According to PW91, Fe4C (space group Pm-3m) (remark: doubtful: it includes the strain energy of another functional's geometry) has a formation energy from the elements of 0.21 eV per atom. According to HSEsol, Ge2VBiS5 (space group P3m1) (at 1.5 GPa) (remark: doubtful: the step to a band edge, which was taken from another method's bands, may not hold here) has a calculated band gap of 0.61 eV.